Simulation summary

Formula; System; Functional; Remark; Arrhenius activation energy of the reaction from the adsorbed state at 250 °C [eV]; log10 of the prefactor of the reaction from the adsorbed state in s⁻¹ at 250 °C; log10 of the first-order rate constant for reaction of the adsorbed species, in s⁻¹, at 250 °C; Common logarithm of the rate coefficient for the reverse process (per second) at 250 °C; Base-10 logarithm of the per-site forward rate in s⁻¹ at 250 °C, assuming no reverse reaction
pristine Ru(0001); "reaction HfI4 → HfI3* + I* at a full inhibitor layer of aniline (bound by aniline → C6H6N* + ½ H2; 1.9 per nm²), less one molecule per cell,, 1.57 nm² supercell, gas pressure 10 Pa"; transition-state theory on r2SCAN+rVV10; "not checked against measurements; other bonds change too; with estimated vibrations"; 0.11; 13.1; 12.0; 11.3; 3.9